Compound & Functional & Remark & Reaction barrier measured from the adsorbed reactant [eV] \\
\hline
the reaction SiHCl* → SiH* + Cl* on Rh(100) & RPBE//rev-vdW-DF2 & the saddle is mainly another motion than the bond's breaking & 0.01 \\